Simulation summary

Y8C3O2 (space group C2/m) | DFT-r2SCAN | C44: 43.4 GPa | C55: 40.1 GPa | C66: 64.0 GPa | C15: 7.2 GPa | C25: -13.6 GPa | C35: -1.6 GPa
PbFeGe3O7(OH)2·H2O (space group P21/m) | r2SCAN+U | C44: 42.2 GPa | C55: 44.5 GPa | C66: 45.1 GPa | C15: -4.6 GPa | C25: -6.0 GPa | C35: 7.9 GPa
Rb₂UBr₆ (space group P2₁/c) | r2SCAN+U | C46: 0.5 GPa
CoGa₂GeO₆ (space group C2/c) | r2SCAN+U | C44: 91.3 GPa | C55: 76.1 GPa | C66: 52.2 GPa | C15: 6.9 GPa | C25: 28.5 GPa | C35: -18.9 GPa
PbLa3I3 (space group I4132) | r2SCAN+rVV10 | C11: 81.1 GPa | C12: 6.2 GPa | C44: 8.2 GPa
Ir₂Ga (space group C2/m) | DFT-r2SCAN | C11: 478 GPa | C12: 171 GPa | C13: 219 GPa | C22: 478 GPa | C23: 167 GPa | C33: 446 GPa
Ca₂Pt₂Ga₃Sn (space group Cm) | DFT-r2SCAN | C44: 69.6 GPa | C55: 41.9 GPa | C66: 34.2 GPa | C15: -2.2 GPa | C25: 1.2 GPa | C35: -1.6 GPa
YbZnPb (space group P63mc) | DFT-r2SCAN | C11: 99.3 GPa | C12: 45.2 GPa | C13: 28.4 GPa | C33: 73.2 GPa | C44: 45.1 GPa
BaV3O8 (space group P21/m) | r2SCAN+U | C11: 145 GPa | C12: 65.1 GPa | C13: 26.5 GPa | C22: 178 GPa | C23: 46.2 GPa | C33: 97.4 GPa
Sc₂HfRh₄Zn (space group R-3m) | DFT-r2SCAN | C11: 263 GPa | C12: 126 GPa | C13: 122 GPa | C33: 263 GPa | C44: 64.5 GPa | C14: -2.2 GPa
KZn(HPO₄)(H₂PO₄)·H₂O (space group P-1) | DFT-r2SCAN | C45: -5.3 GPa | C46: -1.3 GPa | C56: -3.8 GPa
CmPd3 (space group Pm-3m) | DFT-r2SCAN | C11: 192 GPa | C12: 106 GPa | C44: 65.3 GPa
Y₅Sc₄Mg (space group P2/m) | DFT-r2SCAN | C46: 0.3 GPa
Y₂MnGe₃ (space group Pmm2) | DFT-r2SCAN | C44: 42.2 GPa | C55: 48.1 GPa | C66: 41.3 GPa
Ba₂AgGa₂ (space group C2/m) | DFT-r2SCAN | C11: 39.6 GPa | C12: 22.8 GPa | C13: 18.2 GPa | C22: 53.7 GPa | C23: 17.2 GPa | C33: 40.1 GPa
MoO₃ (molybdic oxide) (space group Pc) | r2SCAN+rVV10 (remark: elastically unstable) | C46: 8.9 GPa